Y2CoMnO6 in P21/c, (010) surface, 8.3 Å film
functional: HSE06
calculated band gap E_g: 0.00 eV

Y-Ni-Sn compound Y3NiSn5 in P31m, #157
functional: r2SCAN+SOC
D(E) averaged from about 0.4 eV below to about 0.4 eV above E_F: 0.569 states/eV per atom

Fe2Ni7 in P-31m, (0001) surface, 6.0 Å film
functional: PBEsol
vacuum work function: 5.08 eV

Ca2PtO4 in Cmmm, neutral Ca vacancy, 28-atom cell
functional: r²SCAN
mean outward relaxation of the nearest neighbours around the defect: 0.119 Å
maximum atomic displacement in the host lattice: 0.241 Å

(110) Si2CGe surface in Fmm2, #42, 8.1 Å slab
functional: PBEsol
remark: doubtful: the gap is so narrow that the bands may be crossed or inverted
calculated band gap E_g: 0.13 eV

niobium vanadium indium carbide (NbVInC) in P-3m1, #164, Zr on the Nb site (Zr_Nb), 1/8 substitution
functional: optB88-vdW
D(E) averaged from about 0.4 eV below to about 0.4 eV above E_F: 0.590 states/eV per atom

molybdenum cobalt nickel silicide (Mo2Co2Ni3Si8) in R3m, #160
functional: r2SCAN+SOC
D(E) averaged from about 0.4 eV below to about 0.4 eV above E_F: 0.434 states/eV per atom

TmAg2In in Fm-3m
functional: r²SCAN
enthalpy of formation: -0.29 eV per atom

KCr3O8 in P-1, neutral O vacancy (site 1 of 3), 36-atom cell, from the pure elements
functional: PBEsol
remark: doubtful: it relaxed to a cell whose proportions differ from the given one's by over 8%
formation energy E_f: 4.32 eV

lead telluride (Pb8Te) in I4/mmm, #139, (001)-oriented surface, 10.0 Å slab
functional: r²SCAN
D(E) averaged from about 0.2 eV below to about 0.2 eV above E_F: 0.460 states/eV per atom

(001) Cs2IrOCl5 surface in Cmcm, #63, 12.9 Å slab
functional: HSE06
maximum site-projected spin moment: 0.878 μB

strontium gold germanide (SrAu3Ge) in C2/m, #12, neutral Sr vacancy (VSr), 30-atom supercell
functional: r²SCAN
mean outward relaxation of the nearest neighbours around the defect: -0.008 Å
maximum atomic displacement in the host lattice: 0.162 Å

3R-copper indium oxide, Ir on the In site (IrIn), 1/7 substitution
functional: HSE06
calculated largest E_g near the Fermi energy: 1.714 eV
calculated E_LUMO − E_HOMO: 1.714 eV

Y-Sc-Ru-Ag compound YScRuAg in P4mm, #99
functional: PBEsol
B_0: 101 GPa

TiRhCoSn in F-43m, (110) surface, 8.7 Å film
functional: rVV10
remark: not the ground state
vacuum work function: 4.47 eV

Th3P4-type Th3As4
functional: HSE06
lattice parameter a: 8.854 Å
expt.: a = 8.843 Å (Th3P4 type)

AsNbO4 in P-1, #2, sheet, 1-layer-thick film
functional: LDA
calculated minimum direct band gap: 3.115 eV

lanthanum manganese oxide (LaMn7O12) in Im-3, #204, Co on the Mn site (CoMn) (4-fold site), 1/14 substitution
functional: HSE06
remark: doubtful: it includes the strain energy of another functional's geometry
substitution energy E_sub: 1.72 eV

CdCN2 (cadmium carbodiimide) in I-42d, #122, (110)-oriented surface, 3.4 Å slab
functional: WC
E_vac − E_VBM: 5.40 eV

ZrO2 in P4/nbm
functional: B3PW91
calculated band gap E_g: 6.03 eV
expt.: ZrO2 (phase not stated): band gap 5.8 eV (gate oxide)

IrPt8 in I4/mmm, (110) surface, 11.7 Å film
functional: HSE06
vacuum work function: 5.74 eV

Ti-Cu-Ga compound Ti3CuGa3 in C2/m, #12, neutral Ga vacancy (VGa) (next to 4 Ga and 7 Ti), 42-atom host supercell, chemical potentials taken from the elemental phases
functional: PBEsol
formation energy E_f: 2.56 eV

strontium copper phosphide (SrCuP) in P-6m2, #187, neutral interstitial He atom (He_i), 24-atom host supercell, chemical potentials taken from the elemental phases
functional: AM05
remark: doubtful: it includes the strain energy of another functional's geometry
formation energy E_f: 1.01 eV

(100) AlB5N6 surface in C2, #5, 7.9 Å slab
functional: TASK
calculated minimum direct band gap: 3.291 eV

Mg-Rh-Zn compound Mg3RhZn8 in R3m, #160
functional: optB86b-vdW
remark: doubtful: it includes the strain energy of another functional's geometry
enthalpy of formation: -0.18 eV per atom

Ti-Co compound Ti2Co in I4/mcm, #140, (100)-oriented surface, 8.7 Å slab
functional: HSE06
remark: doubtful: it includes the strain energy of another functional's geometry
surface energy σ: 2.31 J m-2

nickel niobium oxide (NiNbO4) in C2/m, #12
functional: r²SCAN
average volume per atom: 11.9 Å^3/atom

CdHgZn2Sn4Sb8 in C2
functional: HSE06
remark: doubtful: it includes the strain energy of another functional's geometry
mixing energy relative to HgZnSn2Sb4 and CdZnSn2Sb4 in the Ama2 structure: 0.421 meV per atom

Hf-Co-Zn compound Hf6CoZn2 in P-62m, #189, Nb on the Hf site (NbHf) (13-fold site), 8.33% Nb substitution
functional: PBEsol+DMFT
long-time d-shell moment in the paramagnet (maximum over sites): 0.248 μB
highest instantaneous on-site magnetic moment of the d electrons: 1.816 μB

rubidium silver chloride (RbAg2Cl3) in Immm, #71, (010)-oriented surface, 8.2 Å slab
functional: MACE-MPA-0+D3(BJ) (machine-learned potential)
surface energy σ: 0.31 J m-2

lanthanum palladium nickel antimonide (La2Pd4NiSb3) in P-4m2, #115, neutral Pd vacancy (VPd) (site 2 of 3), 30-atom supercell
functional: PBEsol
D(E) averaged from about 0.4 eV below to about 0.4 eV above E_F: 0.791 states/eV per atom

Yb2Ni4AsP3 in Amm2, #38
functional: LDA
remark: doubtful: it includes the strain energy of another functional's geometry
enthalpy of formation: -1.04 eV per atom